First-principles data

| Compound | Symmetry | expt. | Functional | Effective mass of electrons [m₀] |
|---|---|---|---|---|
| Tl2BaTiF8 | #10 | - | DFT-r2SCAN | 17.00 |
| Cd2SbAt | #122 | - | r²SCAN+rVV10 | 0.07 |
| Rb2CuFe(CN)6 | #139 | - | DFT-r2SCAN | 4.20 |
| MgAl10O16 | #160 | - | DFT-r2SCAN | 0.41 |
| Ag2S | Cmcm | Ag2S (P21/c): electron mass = 0.2 m_e (300 K) | DFT-r2SCAN | 0.32 |
| MgRuF6 | #148 | - | DFT-r2SCAN | 41.00 |
| MgBe2Te3 | #9 | - | r²SCAN+rVV10 | 0.38 |
| Nb4Pt5Ge5 | #82 | - | DFT-r2SCAN | 0.51 |